crystal, symmetry, case, method, result
Ba1 Bi1 Lu1 O6 Sr1, F4̄3m, -, r2SCAN meta-GGA, calculated band gap 2.42 eV
Ge1 Li2 Mg1 S4, I4̄, -, Boltzmann equation in the hybrid HSE06, "proportion of lattice thermal conductivity due to interband phonon tunnelling at 300 K (Boltzmann transport, HSE06) 1.00 %; κ_L,max/κ_L,min at 300 K (HSE06, BTE) 1.25; lattice thermal conductivity along the least conductive direction at 300 K (BTE, HSE06) 9.91 W m-1 K-1; average phonon broadening relative to mode frequency at 300 K from the BTE with the HSE06 hybrid functional 1.40 %; Tr(κ_ph)/3 at 300 K at the HSE06 level 10.7 W m-1 K-1"
Cu1 Rh1 Zr1(0 1 0) surface, Cmcm, -, r2SCAN meta-GGA, surface formation energy 1.73 J/m^2
Cl1 Ga1 Se1, Pnnm, "carriers: electrons, per-atom: 0.02", r2SCAN meta-GGA, T_c at 0.02 e/atom electron doping (r2SCAN) 0.5 K; r2SCAN-based critical temperature for superconductivity in anisotropic theory under n-type doping of 0.02 electrons per atom 0.7 K; EPC constant λ at an n-type doping level of 0.02 electrons/atom (r2SCAN) 0.41; logarithmic average phonon frequency ω_log at a doping of 0.02 electrons per atom in r2SCAN 11.1 meV